Simulation summary

Calculations on the random-alloy phase of Mg₀.₈₇₅Ag₀.₁₂₅Te (space group No. 186) with r²SCAN+rVV10 yield a mean first-shell distance R for Mg–Te pairs of 2.79 angstrom and a mean first-shell distance R for Ag–Te pairs of 2.76 angstrom. With r²SCAN+rVV10, we obtain for the random-alloy phase of CaSrN (space group No. 166) a mean first-shell distance R for Ca–N pairs of 2.43 angstrom and a mean first-shell distance R for Sr–N pairs of 2.58 angstrom. Calculations on a random alloy of Ti2.5V2.5Te4 (space group I4/m) with r2SCAN yield an average Ti–Ti nearest-neighbor distance of 2.90 angstrom, a mean first-shell distance R for Ti–V pairs of 2.90 angstrom, a mean first-shell distance R for Ti–Te pairs of 2.86 angstrom, an average V–V nearest-neighbor distance of 2.83 angstrom and a mean first-shell distance R for V–Te pairs of 2.84 angstrom. With r2SCAN, we obtain for a random alloy of Co2Fe0.5Hf0.5Al (space group Fm-3m) a mean first-shell distance R for Co–Fe pairs of 2.48 angstrom and a mean first-shell distance R for Co–Hf pairs of 2.58 angstrom. Calculations on a random alloy of Al0.892Ga0.108P (space group F-43m) with r2SCAN yield a mean first-shell distance R for Al–P pairs of 2.37 angstrom and a mean first-shell distance R for Ga–P pairs of 2.37 angstrom. With r2SCAN, we obtain for the random-alloy phase of Ca₂Ge₀.₈₇₅Si₀.₁₂₅O₄ (space group No. 62) a mean first-shell distance R for Ge–O pairs of 1.77 angstrom and a mean first-shell distance R for Si–O pairs of 1.65 angstrom. Calculations on a random alloy of AgIn0.75Al0.25Te2 (space group I-42d) with r²SCAN+rVV10 yield a mean first-shell distance R for In–Te pairs of 2.80 angstrom and a mean first-shell distance R for Al–Te pairs of 2.64 angstrom. With r2SCAN, we obtain for the random-alloy phase of Be₀.₉₃₃V₀.₀₆₇Se (space group No. 216) a mean first-shell distance R for Be–Se pairs of 2.24 angstrom and a mean first-shell distance R for V–Se pairs of 2.47 angstrom. With r2SCAN, we obtain for the random-alloy phase of La₂Cu₀.₇₅Pd₀.₂₅O₄ (space group No. 139) a mean first-shell distance R for Cu–O pairs of 1.99 angstrom and a mean first-shell distance R for Pd–O pairs of 2.06 angstrom. Calculations on the random-alloy phase of Gd₂.₆₆₇Y₀.₃₃₃GaO₆ (space group No. 36) with r2SCAN yield a mean first-shell distance R for Gd–O pairs of 2.39 angstrom and a mean first-shell distance R for Y–O pairs of 2.36 angstrom. With r2SCAN, we obtain for the random-alloy phase of Ti₂Al₀.₂₅Sn₀.₇₅C (space group No. 194) a mean first-shell distance R for Ti–Al pairs of 2.92 angstrom, a mean first-shell distance R for Ti–Sn pairs of 2.94 angstrom, an average Al–Al nearest-neighbor distance of 3.05 angstrom, a mean first-shell distance R for Al–Sn pairs of 3.10 angstrom and an average Sn–Sn nearest-neighbor distance of 3.16 angstrom. Calculations on the random-alloy phase of AgIn(Te₀.₇₅S₀.₂₅)₂ (space group No. 122) with r²SCAN+rVV10 yield a mean first-shell distance R for Ag–Te pairs of 2.78 angstrom, a mean first-shell distance R for Ag–S pairs of 2.55 angstrom, a mean first-shell distance R for In–Te pairs of 2.79 angstrom and a mean first-shell distance R for In–S pairs of 2.52 angstrom. With r2SCAN, we obtain for the random-alloy phase of Cu₂ZnSn₀.₈₇₅Ge₀.₁₂₅S₄ (space group No. 31) a mean first-shell distance R for Sn–S pairs of 2.43 angstrom and a mean first-shell distance R for Ge–S pairs of 2.27 angstrom. With r2SCAN, we obtain for a random alloy of GaP0.923N0.077 (space group F-43m) a mean first-shell distance R for Ga–P pairs of 2.36 angstrom and a mean first-shell distance R for Ga–N pairs of 2.05 angstrom. With r²SCAN+rVV10, we obtain for the random-alloy phase of In₀.₇₃₃Ca₀.₂₆₇Te (space group No. 225) a mean first-shell distance R for In–Te pairs of 3.12 angstrom and a mean first-shell distance R for Ca–Te pairs of 3.14 angstrom. Calculations on the random-alloy phase of V₀.₂₅Ti₀.₇₅O₂ (space group No. 51) with r²SCAN+U yield a mean first-shell distance R for V–O pairs of 1.94 angstrom and a mean first-shell distance R for Ti–O pairs of 1.96 angstrom.